Computed values

## wurtzite-type ZnO with manganese substituted on 8.33% of the cation sites, stress-free, one quasi-random Zn44Mn4O48 cell, uniform polarization reversal through the layered hexagonal structure
r2SCAN results
remark: not checked against measurements; a structure has almost no gap, so the k-mesh may be too coarse
energy barrier for polarization reversal: 110.3 meV per formula unit
ΔE between final and initial polarization states, E_final − E_initial, with dopants kept on their original sites: 0.0 meV per formula unit

## scandium-doped HfO2 in the polar Pca2_1 phase, Sc on 6.25% of cation sites with compensating V_O on 1.56% of O sites, (001) film at -2% biaxial strain, one quasi-random Hf30Sc2O63 cell, uniform polarization reversal with oxygen crossing the cation planes, through Pbcm
r2SCAN results
remark: not checked against measurements
energy barrier for polarization reversal: 155.9 meV per formula unit
ΔE between final and initial polarization states, E_final − E_initial, with dopants kept on their original sites: 1.7 meV per formula unit
spontaneous polarization Ps (half the switched charge along c): 67.4 μC/cm2

## wurtzite AlN alloyed with Sr and Hf at 25% and 25% of the cation sites, respectively, stress-free, one quasi-random Al24Sr12Hf12N48 cell, lowest unconstrained path found for polarization reversal in 48 formula units
HSE06 on r²SCAN+rVV10 geometries results
remark: not checked against measurements; the path passes a structure below both polar states
energy barrier for polarization reversal: 13.7 meV per formula unit

## wurtzite Al0.75Sc0.25N with carbon and oxygen impurities occupying 2.08% and 2.08% of the anion sublattice, respectively, stress-free, one quasi-random Al36Sc12CN46O cell, uniform polarization reversal through the layered hexagonal structure
PBEsol results
remark: not checked against measurements
energy barrier for polarization reversal: 83.1 meV per formula unit
ΔE between final and initial polarization states, E_final − E_initial, with dopants kept on their original sites: 5.4 meV per formula unit
spontaneous polarization Ps (half the switched charge along c): 111.4 μC/cm2